DFT results

At the PBEsol on HSE06 geometries level, a nickel atom occupying a germanium lattice site (NiGe) in rutile germanium dioxide (P4₂/mnm, tetragonal) (charge -1, spin 1/2, about D2h symmetry) shows a net spin on all the Ge atoms of 0.03 electrons, a net spin on all the Ni atoms of 0.75 electrons and a net spin on all the O atoms of 0.22 electrons.

According to RPBE, Cl at a vacancy of Cu near Cu on Al's site in trigonal Al₃Cu₂ (P3̄m1, trigonal) (substituting one 2d Al atom) (remark: not checked against measurements) has a formation energy relative to that of off-center Cl on Al's site, at the 2d Al site of -0.16 eV.

At the DFT (PBEsol) level, the band of the C-C stretch of CH3 bonded to C (mixed with the C-C stretch of C bonded to three C and Ru; skeletal bend at Ru bonded to six C and O; the lower in wavenumber of 2 such; one mode per cell) at the reacting site after the step Ru(dmbd)(CO)3 → Ru(dmbd)(CO)2* + CO (dmbd = 2,3-dimethylbutadiene) on hydroxylated α-Al2O3(0001), with 15.3 bridging OH per nm² (1.4 nm² cell) (remark: not checked against measurements; the product may have lower forms) shows an infrared intensity (per cell, field normal to the surface) of 0.6 km/mol.

At the LAK on r²SCAN geometries level, an In atom (bonded to 5 O at 2.10 to 2.35 Å) in amorphous In-Ga-Zn oxide (In:Ga:Zn = 5:1:6) (defect-free, quenched sample 7) (remark: such values missed their lab check, which had only other elements; a learned potential made the glass) shows a quadrupole coupling C_Q of ¹¹⁵In of -216 MHz.